With learned potential, on a structure that it relaxed and DFT didn't, we obtain for the (0001) surface of Pt2Se3 (R-3m) (slab: large) an OH adsorption energy from a machine learning potential (structure relaxed with that potential, not DFT) of 1.96 eV, a CH3 adsorption energy from a machine learning potential (structure relaxed with that potential, not DFT) of 1.42 eV and an OH adsorption energy minus CH3 adsorption energy from a machine learning potential on its own optimised structure without DFT reoptimisation of 0.55 eV. Calculations on the (001) surface of Ti3Ta18Nb3Hg5Cd (No. 8) with learned potential, on a structure that it relaxed and DFT didn't yield an OH adsorption energy from a machine learning potential (structure relaxed with that potential, not DFT) of 0.51 eV.